Calculated properties

Formula & Case & Method & Remark & Result \\
\hline
clean Si(001)-(2×1) & reaction Si2H6(g) → SiH3* + SiH3* (dissociative adsorption; the two halves go to the two atoms of one dimer) at whichever two nearby dimer atoms give the lowest path (bare Si and bare Si), surface supercell of 2.36 nm² & transition-state theory on RPBE//r²SCAN+rVV10 & r2SCAN+rVV10 missed its lab check on barriers; a lower path may exist & base-10 logarithm of the per-site rate (s⁻¹, per free site) of barrier crossing from the gas at 1 Torr and 400 °C -3.3; base-10 logarithm of the per-site rate (s⁻¹, per free site) of barrier crossing from the gas at 1 Torr and 600 °C -2.0; base-10 logarithm of the per-site rate (s⁻¹, per free site) of barrier crossing from the gas at 1 Torr and 800 °C -1.2; base-10 logarithm of the per-site rate (s⁻¹, per free site) of barrier crossing from the gas at 1 Torr and 1000 °C -0.6 \\
SiO₂(101) surface in the α-cristobalite phase with a silanol number of 4.9 OH/nm² (single silanols) & etch step (*O)2HfF2 + H2O(g) → (*O)HfF2(OH) + *OH (H2O breaking the Hf-O back bond; once the site has reacted with 1 HF; Hf in place of the reacting Si atom; the site also has a dative bond to *OH), in-plane cell area of 1.63 nm² & transition-state theory on HSE06-D3(BJ)//r²SCAN+rVV10 & r2SCAN+rVV10 missed its lab check on barriers & log10 reaction rate (s⁻¹ per free site, from gas, 1 Torr, 250 °C) 0.8; log10 reaction rate (s⁻¹ per free site, from gas, 1 Torr, 600 °C) 1.4; log10 of the forward rate constant (s⁻¹) at 25 °C, starting from the adsorbed reactant -3.4; log10 of the forward rate constant (s⁻¹) at 250 °C, starting from the adsorbed reactant 3.3; log10 of the forward rate constant (s⁻¹) at 600 °C, starting from the adsorbed reactant 6.9 \\